First-principles data

Within r2SCAN meta-GGA, Cd substituting for Al (site 3 of 4) in kyanite (Al2SiO5) (P-1) (1 in 8) is found to have a substitution energy of 8.17 eV.
Within DFT-LDA, a freestanding sheet of Ga4TeSe3 (Cm, No. 8) (1L) (remark: doubtful: it includes the strain energy of another functional's geometry) is found to have an E_f of -0.43 eV atom⁻¹.
Within WC, a (0 0 1)-oriented tantalum hemicarbide surface (Pbcn, No. 60) (10.7 Å thick layer) (remark: doubtful: it includes the strain energy of another functional's geometry) is found to have a surface energy σ of 4.01 J/m2.
Within DFT (PBEsol), a (0 0 1)-oriented β-cobalt surface (5.2 Å thick layer) is found to have a workfunction of 4.85 eV. Experimentally, Co (fcc, Fm-3m) has a work function of 5 eV.